Computed values

| compound | case | method | remark | result |
|---|---|---|---|---|
| clean RuAl(110) | ordered monolayer of the carboxylic acid C13H26O2 (R-COOH → RCOO* + ½ H2, R = dodecyl), 3.99 molecules per nm², 1 per cell | BEEF-vdW on rev-vdW-DF2 geometries | not checked against measurements; r2SCAN+rVV10's magnetism here may be an artefact | reaction energy per molecule (from the uncoated surface and the gas, negative if favourable) -1.89 eV; work function of the uncoated surface 4.90 eV |
| (001) face of bare monoclinic ZrO₂ | ordered monolayer of the phosphonic acid C4H11O3P (R-PO(OH)2 → RPO3H* + H*, R = butyl, H* on a surface anion), 3.73 molecules per nm², 1 per cell | BEEF-vdW on rev-vdW-DF2 geometries | not checked against measurements; the surface may rebuild to a lower form | reaction energy per molecule (from the uncoated surface and the gas, negative if favourable) -2.57 eV |